Computed values

| Formula | Space group | System | Method | Remark | Result |
|---|---|---|---|---|---|
| rock-salt NbC | - | (001)-oriented surface, 4.5 Å film | PBE | - | density of states within about 0.2 eV of the Fermi level 0.366 states/eV per atom |
| GeSi$_{3}$C$_{3}$Sn | P3m1 | (11$\bar{2}$0)-oriented surface, 5.0 Å film | r2SCAN | doubtful | density of states within about 0.2 eV of the Fermi level 0.262 states/eV per atom |
| Ti$_{4}$HfN$_{5}$ | Immm | (001)-oriented surface, 15.3 Å film | PBE | - | density of states within about 0.2 eV of the Fermi level 0.472 states/eV per atom |
| NbVSe$_{4}$ | P2/m | atomically thin sheet, 2 layers | vdW-DF-cx | doubtful: the k-mesh, or the interpolation on it, may be too coarse | density of states within about 0.2 eV of the Fermi level 0.531 states/eV per atom; spin polarisation near the Fermi level 6.12 % |
| NbTa$_{2}$Ge$_{6}$ | C222 | (001)-oriented surface, 13.6 Å film | r2SCAN | - | density of states within about 0.2 eV of the Fermi level 0.616 states/eV per atom |
| Si$_{2}$CGe | P3m1 | (11$\bar{2}$0)-oriented surface, 5.2 Å film | PBEsol | - | density of states within about 0.2 eV of the Fermi level 0.514 states/eV per atom |
| Ti$_{2}$Hf$_{3}$N$_{5}$ | C2/m | (100)-oriented surface, 9.1 Å film | PBE | - | density of states within about 0.2 eV of the Fermi level 0.466 states/eV per atom |
| TiYGe | P4/nmm | (100)-oriented surface, 10.0 Å film | r2SCAN | - | density of states within about 0.2 eV of the Fermi level 1.150 states/eV per atom |